harmonic transition-state theory on rev-vdW-DF2 predicts that SiF2I* → SiF2* + I* on the Si-terminated tetragonal WSi2(112) surface (remark: this method missed its lab check on barriers; the saddle has no imaginary mode on a rigid slab; the surface itself rearranges) has a log10 k_fwd (s⁻¹) at 200 °C of 11.6, a log10 k_fwd (s⁻¹) at 300 °C of 11.7, a log10 k_fwd (s⁻¹) at 400 °C of 11.7 and a log10 of the reverse rate constant in s⁻¹ at 300 °C, per site at unit coverages of 8.4. PBEsol predicts that the band of the bend of SiH bonded to Ge and two Si (2 modes per cell) at the reacting site after the step AsH3(g) → AsH2* + H* (at the two atoms of one dimer (bare Si and bare Si)) on clean Si0.5Ge0.5(001)-2×1 (in-plane cell area of 2.5 nm²) (remark: not checked against measurements; the product may have lower forms; rough, from few k-points) has an IR intensity per cell summed over both in-plane directions of 900 km/mol.